Computed values

At the LDA level, In-substituted Al0.75Sc0.25N in the layered hexagonal phase, kept flat, with In at 16.7% cation-site occupancy (0 GPa, Al28Sc12In8N48 quasirandom supercell, single configuration) (remark: the same calculation in HSE06 missed its lab check) shows a computed E_gap (counting any defect levels) of 2.0 eV.

At the CCSD(T)//ωB97X-D3(BJ) level, the gas-phase addition of H2O to WO2Cl2 to form WO(OH)2Cl2 (remark: not checked against measurements; its basis overbinds saddles with such heavy atoms, so the barrier is probably too low) shows a singlet TS enthalpy relative to isolated reactants (T = 298 K) of 55.7 kJ/mol.

At the ωB97M-V//ωB97X-D3(BJ) level, the gas-phase dissociation BH2Me⁺ → BHMe + H⁺ (remark: not checked against measurements) shows an E_diss at 0 K of 7.11 eV.

According to PBEsol, Ru_5 on bare wz-ZnO(10-10) (most stable configuration found, no reaction with the surface) (remark: the same calculation in r2SCAN+rVV10 missed its lab check; rests on an intact structure that is metastable against reacting with the surface) has a binding energy per atom relative to isolated adatoms (positive = bound) of 2.67 eV, an energy required to detach a single atom from the cluster onto the bare surface as an isolated adatom of 3.89 eV and a splitting energy into 3-atom + 2-atom adsorbed clusters of 4.11 eV.

At the ωB97M-V/C-PCM//B3LYP-D4 level, aqueous-phase Si–H hydrolysis of Si(OH)F2-H by H2O (associative reaction in pure water with 3 more waters included explicitly) (remark: this method missed its lab check; the change with temperature is unreliable) shows a log10 of the reaction rate per bond in 1/s from the Eyring equation for pure water at 80 °C of -0.9 and a log10 of the reaction rate per bond in 1/s from the Eyring equation for pure water at 160 °C of 0.3.

According to r²SCAN+rVV10, the reaction Al* + F* + Hhfac(g) → Al(hfac)* + HF(g) at a top Al atom (originally bonded to 5 F) on α-AlF3(11-20) (1.39 nm² cell) (remark: not checked against measurements) has a reaction energy of the ligand uptake step of -1.33 eV.

At the RPBE on rescaled PBEsol geometries level, the [1-11] step on the (110) surface of WSi2 (C11b structure, unreconstructed, one layer high, from the vicinal (3 2 -1) surface with terraces 9.8 Å wide, third lowest-energy edge termination in PBEsol at midway chemical potentials, whose least coordinated atom is W with 5 neighbours, with 1 fewer Si atom per period than the crystal and its terraces would have) (remark: such dipoles came out smaller than the few measured ones) shows an electric dipole moment of one repeat length of step (positive for work function change ΔΦ < 0) of 0.344 D.

At the PBE0-D3(BJ) on r²SCAN+rVV10 geometries level, one He atom in amorphous SiBCN with 8% H (modelled as Si28B24N54C8H10) (at one cell's lowest site, centred 2.6 Å from the nearest atom of the undisturbed glass, closest contact He to H 2.60 Å) (remark: not checked against measurements; the glass is a bond-switching model) shows a solution energy (relative to the free gas, negative if bound) of -0.05 eV.

At the r²SCAN+rVV10 level, one Ne atom in amorphous phase of Al2O3 (at the diffusion-path bottleneck for a single cell, surrounding ring of 5 Al and 5 O, nearest atom of the undisturbed glass 1.82 Å from the centre, closest gas–glass pair Ne–Al at 2.01 Å) (remark: not checked against measurements; a learned potential made the glass) shows an activation energy for permeation, from the gas phase to the top of the easiest path through the glass of 2.57 eV, a diffusion barrier (highest point on the lowest-barrier path through the glass, relative to the lowest-energy site) of 2.50 eV and a ΔZPE (permeation barrier) of 0.05 eV.

At the RPBE//rev-vdW-DF2 level, the surface reaction Ti(NH)Cl3_ads → Ti(NH)Cl2_ads + Cl_ads on TiN(100), N/Ti termination shows a reaction barrier measured from the adsorbed reactant of 0.77 eV.

According to r2SCAN, a Zn atom (neighbours O at 1.93, 2.06, 2.11 and 2.44 Å; H at 1.71 Å; nearest metal Zn at 2.72 Å; 1.71 Å from the defect) at an O vacancy holding two H (charge 0; as two H on metals; the missing O was bonded to 2 In, 1 Ga and 1 Zn; nearest metals Ga at 2.1 Å, In at 2.2 Å, Zn at 2.3 Å, In at 2.5 Å and Zn at 3.2 Å) in InGaZnO4 (amorphous) (remark: not checked against measurements; a learned potential made the glass; with the core hole its sign may differ) has a Zn 1s XPS binding energy shift (initial-state approximation) referenced to the mean of all Zn sites in the defect-free film of -0.10 eV and a Zn 1s binding energy shift without final-state effects, relative to the same atom in the absence of the defect of 0.01 eV.

At the r²SCAN+rVV10 level, a C atom (bonded to H, 2 C and Sc; one of 15 alike) of gaseous tris(cyclopentadienyl)scandium (ScCp3) (isolated-molecule calculation) shows a length of the C–H bond of 1.08 angstrom, a minimum C–C bond length of 1.41 angstrom, a max. C-C bond distance of 1.42 angstrom and a length of the C–Sc bond of 2.52 angstrom.

At the LAK on r²SCAN geometries level, an O atom (neighbours Zn at 1.92 Å (which has 4 O), Zn at 2.02 Å (4 O), Zn at 2.04 Å (4 O), In at 2.16 Å (5 O); 2.46 Å from the defect) at interstitial H (charge 0; as H on metal; nearest metals Zn at 1.8 Å, Zn at 1.8 Å, Zn at 2.4 Å, Zn at 3.0 Å and Zn at 3.1 Å) in amorphous indium-zinc oxide (1:3 In:Zn) (remark: a learned potential made the glass; the structure isn't a minimum in HSE06; this form is never the stable one in HSE06) shows an isotropic component of the ¹⁷O hyperfine tensor of -27.0 MHz, a smallest-magnitude ¹⁷O A-tensor principal component of -10.5 MHz, a ¹⁷O hyperfine tensor eigenvalue of second-largest magnitude of -10.7 MHz and a ¹⁷O hyperfine principal value (largest in magnitude) of -59.8 MHz.

At the a collision-limit estimate on ωB97M(2)//PBE0-D3(BJ) level, the gas-phase reaction [BiI3]2 → 2 BiI3 (remark: not checked against measurements; at the collision or kT/h limit) shows an upper limit of log10 k∞ (k∞ in s⁻¹) at 200 °C of 13.0.

At the rev-vdW-DF2 level, Cl* on Rh(111) (remark: this method missed its lab check on binding energies) shows an adsorption free energy in the harmonic approximation at 200 °C and 10 Pa of -2.59 eV, an adsorption free energy in the harmonic approximation at 300 °C and 10 Pa of -2.38 eV and an adsorption free energy in the harmonic approximation at 400 °C and 10 Pa of -2.17 eV.

At the r²SCAN on r²SCAN+rVV10 geometries level, an N atom (in C10H29N4Ta; bonded to H, 2 C and Ta; donating an H bond to O; one of 2 alike) of reacted Ta(NtBu)(NMe2)3 (turned into C10H29N4Ta (with H2 from the slab, on O)) on α-cristobalite SiO2(101) surface with 4.9 single silanol groups per nm² (adsorption density 0.61 nm⁻²) (remark: other products may be lower) shows a Bader atomic charge q(N) in the electronic ground state of -1.25 e, a Bader atomic charge q(N) in the core-hole final state, hole charge counted of -1.21 e, a number of electrons gained by the adsorbate on core-hole formation from Bader analysis, which overestimates the charge transfer of 0.11 and a spread of the N 1s initial-state shifts across like atoms (highest minus lowest) of 0.31 eV.

At the HSE06 on r²SCAN geometries level, an O atom (bonded to 4 In at 2.06 to 2.34 Å) in amorphous oxide with a metal composition of In:Ga:Zn = 2:2:1 (melt-quench model no. 4, without defects) (remark: such values missed their lab check; a learned potential made the glass) shows a ¹⁷O quadrupolar coupling constant C_Q of -2.39 MHz.

At the CCSD(T)//ωB97X-D3(BJ) level, the gas-phase electron-impact dissociative ionization Si(CF3)F + e⁻ → Si(CF3)⁺ (rearranged) + F + 2e⁻ (remark: not checked against measurements) shows a 0 K thermochemical threshold energy of 12.84 eV.

According to scalar-relativistic r²SCAN, a neutral Fe atom interacting with a neutral Cd atom in vacuum (minimum-energy electronic state among those found) has an excitation energy from the lowest to the next electron configuration found at 1.5 Å of 0.05 eV, an excitation energy from the lowest to the next electron configuration found at 1.6 Å of 0.11 eV, an excitation energy from the lowest to the next electron configuration found at 1.8 Å of 0.13 eV, an excitation energy from the lowest to the next electron configuration found at 2 Å of 0.14 eV, an excitation energy from the lowest to the next electron configuration found at 2.2 Å of 0.08 eV and an excitation energy from the lowest to the next electron configuration found at 2.4 Å of 0.01 eV.

According to r²SCAN+rVV10//rev-vdW-DF2, the reaction OH* → H* + O* on Si-terminated tetragonal MoSi2(112) precovered with 12.1 O per nm² (periodic surface cell of 1.24 square nanometres) (remark: the same calculation in rev-vdW-DF2 missed its lab check on clean surfaces' barriers; the layer has a lower arrangement that the search missed; the barrier may be too high, as the path starts above the reactants' lowest state; the surface itself rearranges; may include a further rebuilding of the surface) has a change in transition-state energy from the clean surface, with both energies relative to the gas of -0.22 eV.

According to r2SCAN, an O atom (bonded to 3 Ga; 3.09 Å from the defect) (the higher in coupling of 2 such) at an O vacancy (charge +2; the missing O was bonded to 3 Ga; nearest metals Ga at 2.6 Å, Ga at 2.8 Å, Ga at 2.8 Å, Ga at 3.0 Å and Ga at 3.2 Å) in amorphous Ga2O3 (remark: such values missed their lab check; a learned potential made the glass) has a ¹⁷O quadrupolar coupling constant C_Q of 7.19 MHz and an asymmetry parameter of the nuclear quadrupole interaction of 0.51.

According to transition-state theory on HSE06-D3(BJ)//r²SCAN+rVV10, the reaction [C5H9O2]* + HfCp(NMe2)3 → NMe2* + [C5H9O2]Hf(C5H5)(NMe2)2* (HfCp(NMe2)3 = (cyclopentadienyl)tris(dimethylamido)hafnium) at a full inhibitor layer of pivalic acid (bound by tBuCOOH + OH* → C5H9O2* + H2O; 3.3 per nm²), less one molecule per cell, on a-HfO2 with a surface OH coverage of 6.7 per nm² (1.19 nm² supercell, gas pressure 10 Pa) (remark: not checked against measurements; a product has no bond to the surface, and might desorb; an unconfirmed saddle; one patch of a glass that a learned potential made; with estimated vibrations) has a log10(r_net / s⁻¹) per site at 150 °C, competing reactions neglected of -17.5, a log10(r_net / s⁻¹) per site at 250 °C, competing reactions neglected of -15.3 and a log10(r_net / s⁻¹) per site at 350 °C, competing reactions neglected of -13.7.

According to scalar-relativistic PBE0, a neutral Al atom interacting with a neutral Se atom in vacuum (lowest-energy state found, zero impact parameter, as a function of c.m. collision energy) (remark: not checked against measurements) has a r_min(E = 1 eV) of 1.655 angstrom, a r_min(E = 3 eV) of 1.590 angstrom, a r_min(E = 10 eV) of 1.443 angstrom, a r_min(E = 30 eV) of 1.225 angstrom, a r_min(E = 100 eV) of 0.931 angstrom and a r_min(E = 300 eV) of 0.700 angstrom.

At the HSE06-D3(BJ)//r²SCAN+rVV10 level, the etch step (*Si)GeH2Cl + HF(g) → *SiH + GeH2ClF(g) (HF breaking the last Ge-Si back bond) on slab of Si(111) whose top-layer atoms are each capped with one H (lateral cell size: 1.15 nm²) (remark: r2SCAN+rVV10 missed its lab check on barriers) shows an activation energy Ea with respect to the adsorbed reactant state of 2.18 eV, a barrier height relative to the separated reactants of 1.89 eV and a reverse barrier from the adsorbed products of 1.93 eV.

According to RPBE, 4-atom Cu cluster on the Mo(110) surface (most stable configuration found, no reaction with the surface) (remark: the same calculation in r2SCAN+rVV10 missed its lab check) has a binding energy per atom relative to isolated adatoms (positive = bound) of 0.16 eV, an energy required to detach a single atom from the cluster onto the bare surface as an isolated adatom of 0.27 eV, an energy per metal atom referenced to the bulk phase of the metal of -0.07 eV, an average energy per atom needed to remove all atoms of the cluster from the surface to vacuum as free atoms of 3.11 eV and a splitting energy into 2-atom + 2-atom adsorbed clusters of 0.32 eV.

According to PBEsol, Al-doped polar orthorhombic HfO2 (Pca2₁) with Al on 6.25% of cation sites and charge-compensating vacancies on 1.56% of O sites (zero stress, single Hf30Al2O63 SQS cell, homogeneous polarization switching with polar and spacer layers interchanged) (remark: the same calculation in r2SCAN+rVV10 missed its lab check; another path to the same state is lower; real films switch at far lower fields) has an intrinsic coercive field from the maximum slope of the switching path, forward of 13.9 MV/cm and an Ec (intrinsic, max. path slope, backward) of 10.6 MV/cm.

At the PBE0-D3(BJ) level, the gas-phase reaction MgCp(NEtMe) → MgCp + NEtMe shows a reactant Mg-N distance to the leaving group of 1.904 angstrom, an overall Wiberg-Mayer bond order between the leaving ligand and the rest of the complex of 0.42, a relaxed force constant of the cleaved bond, before cleavage of 252 N/m, a QTAIM charge of the leaving ligand in the reactant of -0.84 e and an electronic bond dissociation energy without fragment relaxation of 280 kJ/mol.

At the DD-PBE0 level, an interstitial O2 molecule in 3:2:1 amorphous In-Ga-Zn oxide (ratio In:Ga:Zn) (EF = E_CBM, with respect to O2(g), site bordering a void, geometry at charge 0: spin-triplet O2, both O atoms without metal bonds) (remark: a learned potential made the glass; not checked against measurements, and a related check on crystals missed; without dispersion; one site in one model) shows a formation energy in charge state 0 of 0.44 eV and a formation energy in charge state -1 of 0.30 eV.

At the r²SCAN+rVV10 level, the etch step *ZrF5 + *O + HF(g) + H2O(g) → *ZrF5-F + *O-H + H2O(g) (HF splitting its H-F bond over ZrF5 and O, with H2O as the proton's relay) on fluorinated m-ZrO2(-111) with 18.0 F/nm² (in-plane supercell area: 1.33 nm2) (remark: not checked against measurements; other bonds change too; the product isn't quite the equation's; the surface is metastable, as it has a lower form) shows a ΔE (separated reactants → separated products) of -0.01 eV.

According to DD-PBE0 on HSE06 geometries, interstitial H next to interstitial H in rutile TiO2 (P42/mnm) (charge +1, spin 1/2, about C1 symmetry, nucleus: O with 3 Ti at 1.89 to 2.04 Å, 2.04 Å from the atom with the most spin) (remark: this charge is never the stable one) has an isotropic ¹⁷O HFCC of 4.98 MHz, a uniaxial hyperfine constant b of the oxygen-17 nucleus (A∥ = a + 2b) of -2.15 MHz, a ¹⁷O quadrupolar coupling constant CQ of 1.25 MHz and an atomic spin population (Voronoi partitioning) of 0.012 electrons.

At the r²SCAN+rVV10 level, tetragonal (P42/nmc) HfO2 with Lu on 3.12% of the cation sites and Ta on 3.12% of the cation sites (stress-free, one quasi-random Hf30LuTaO64 cell) (remark: not checked against measurements; the cell is held, and may deform if free) shows a mean electronic dielectric constant of 4.77.

At the ωB97X-D3(BJ) level, gaseous ZrCp(OH)2⁺ (singlet, cation of: (cyclopentadienyl)dihydroxozirconium) shows a zero-point energy correction of 3.025 eV.